{"formula": "face-centered cubic Pt", "case": "vacancy-mediated Zn diffusion on the Pt sublattice, path: the lowest for long-range travel", "xc": "RPBE", "remark": "a rival form or path lies close; the same calculation in PBEsol missed its lab check", "ΔP_min, lowest principal value of the transition-state elastic dipole tensor less the orientational average of the ground-state one (P > 0 for expansion) [eV]": 0.6, "middle eigenvalue of ΔP = P_saddle − ⟨P_ground state⟩, with ⟨ ⟩ the average over orientations (positive for lattice expansion) [eV]": 3.6, "ΔP_max, largest principal elastic dipole of the transition state after subtracting the orientation-averaged ground-state dipole (positive for dilatation of the crystal) [eV]": 10.3}
{"formula": "bare AlN(10-10)", "case": "C atom (in C6H14N; bonded to 3 H and C; C-C 1.53 Å; one of 2 alike) of the adsorbed product of the step SiH3(NiPr2) → SiH3* + NiPr2*, coverage 1.08 per nm²", "xc": "HSE06 ΔSCF on r2SCAN+rVV10 geometries", "remark": "its lab check passed, but had no case like this; the product may have lower forms", "binding energy E_b of the carbon 1s level with respect to the vacuum level of the surface without adsorbates (calibrated to one measured line) [eV]": 290.01}